At the DFT-r2SCAN level, Al5Pd6Ti (Immm) shows a ρλ along the worst axis of 22.6 ×10⁻¹⁶ Ω m².
At the DFT-r2SCAN level, Al3Mn2Ti3 (Immm) shows a ρλ along the worst axis of 55.9 ×10⁻¹⁶ Ω m² and a spin polarization of the current of 18 %.
According to DFT-r2SCAN, In3LaNi2 (P6/mmm) has a ρλ along the worst axis of 29.0 ×10⁻¹⁶ Ω m².
At the DFT-r2SCAN level, Al4Ir2LaRu (R-3m) shows a ρλ along the worst axis of 43.2 ×10⁻¹⁶ Ω m².
At the DFT-r2SCAN level, Ir2MgSn (P4/mmm) shows a ρλ along the worst axis of 32.8 ×10⁻¹⁶ Ω m².
According to r²SCAN+rVV10, Y6BiSe5 (C2/m) has a ρλ along the worst axis of 25.6 ×10⁻¹⁶ Ω m².
According to DFT-r2SCAN, Si17Y10 (Imm2) has a ρλ along the worst axis of 48.9 ×10⁻¹⁶ Ω m².
At the DFT-r2SCAN level, LaNi2Si2Y (P-3m1) shows a ρλ along the worst axis of 20.2 ×10⁻¹⁶ Ω m².
At the DFT-r2SCAN level, Nb12ZnAl3 (Pmmm) shows a ρλ along the worst axis of 11.3 ×10⁻¹⁶ Ω m².
At the DFT-r2SCAN level, Ge2Sn2Sr (P-3m1) shows a ρλ along the worst axis of 129 ×10⁻¹⁶ Ω m².
At the DFT-r2SCAN level, C2CrGa2Mn3 (P3m1) shows a ρλ along the worst axis of 167 ×10⁻¹⁶ Ω m².
At the DFT-r2SCAN level, Ag2Au9Ba (R-3m) shows a ρλ along the worst axis of 20.4 ×10⁻¹⁶ Ω m².
At the DFT-r2SCAN level, C2Ti3V (Imma) shows a ρλ along the worst axis of 18.8 ×10⁻¹⁶ Ω m².
At the r²SCAN+rVV10 level, Br5La4Re (C2/m) shows a ρλ along the worst axis of 866 ×10⁻¹⁶ Ω m².
According to DFT-r2SCAN, SrAgZn2Ge (Imm2) has a ρλ along the worst axis of 17.7 ×10⁻¹⁶ Ω m².
At the DFT-r2SCAN level, BaCu10La (Pmmm) shows a ρλ along the worst axis of 20.6 ×10⁻¹⁶ Ω m².